| Formula | Symmetry | Case | Theory | Remark | Result |
|---|---|---|---|---|---|
| zinc-blende aluminium arsenide | - | complex formed by substitutional O on the As site and an Al vacancy defect, charge 0, C3v symmetry, local vibrational mode: the highest of 5, 2-fold degenerate | DFT (r2SCAN) | the ground state's spin is unsure | harmonic ¹⁶O → ¹⁸O isotope shift for the defect O atom -19.8 1/cm |
| red copper oxide (Cu<sub>2</sub>O) | No. 224 | complex formed by a Cu vacancy defect and a H interstitial, charge 0, C3v symmetry, local vibrational mode: the 2nd highest of 5, a bend or wag of H across its bond to O, 2-fold degenerate | DFT (r2SCAN) | may depend on the cell's size and k-points | harmonic frequency shift on replacing the defect's hydrogen with deuterium -316.6 1/cm; ratio of harmonic wavenumbers before and after replacing the H atom in the defect with deuterium 1.379 |
| 2H-tungsten(IV) selenide | - | complex formed by substitutional N on the Se site and substitutional Nb on the W site, 2H polytype, at the measured lattice, charge -1, Cs symmetry, local vibrational mode: the 3rd highest of 3 | DFT (r2SCAN) | - | change in harmonic vibrational frequency on ¹⁵N labelling of the ¹⁴N atom of the defect -17.9 1/cm |
| zirconium(IV) silicate (ZrSiO<sub>4</sub>) | No. 141 | complex formed by substitutional Al on the Si site and a H interstitial, charge 0, C1 symmetry, local vibrational mode: the highest of 4, mainly a stretch of O-H | DFT (r2SCAN) | rough, as the stretch pulls hard on its neighbours | harmonic frequency shift on replacing the defect's hydrogen with deuterium -919.7 1/cm; ratio of harmonic wavenumbers before and after replacing the H atom in the defect with deuterium 1.374; change in harmonic vibrational frequency on ¹⁸O labelling of one ¹⁶O lying 0.98 Å from the H of the defect -10.8 1/cm |
| bixbyite In2O3 | Ia-3 | Ti on In's site next to interstitial O, charge -1, C1 symmetry, local vibrational mode: the 2nd highest of 4, mostly of atoms other than the defect's O | DFT (r2SCAN) | its lab check passed, but had no case like this | harmonic ¹⁶O → ¹⁸O isotope shift for the defect O atom -2.6 1/cm |
| magnesium monoxide (MgO) | No. 225 | complex formed by substitutional B on the Mg site and substitutional Sc on the Mg site, charge 0, C1 symmetry, local vibrational mode: the 2nd highest of 2, an asymmetric O-B-O stretch | DFT (r2SCAN) | its lab check passed, but had no case like this | Δω<sub>harm</sub> (¹¹B→¹⁰B at defect B) 19.5 1/cm |
| 2H-moly disulfide | - | complex formed by substitutional C on the S site and substitutional N on the S site, 2H polytype, at the measured lattice, charge -1, C3v symmetry, local vibrational mode: the 2nd highest of 4, shared by the defect's C and N | DFT (r2SCAN) | - | change in harmonic vibrational frequency on ¹⁵N labelling of the ¹⁴N atom of the defect -9.3 1/cm; change in harmonic wavenumber when the defect's carbon-12 atom is replaced by carbon-13 -15.8 1/cm |
| A-lanthanum sesquioxide | - | complex formed by substitutional Zr on the La site and a H interstitial, charge 0, C1 but nearly Cs symmetry, local vibrational mode: the highest of 5 | DFT (r2SCAN) | the structure may be metastable in r2SCAN | harmonic frequency shift on replacing the defect's hydrogen with deuterium -299.2 1/cm; ratio of harmonic wavenumbers before and after replacing the H atom in the defect with deuterium 1.387 |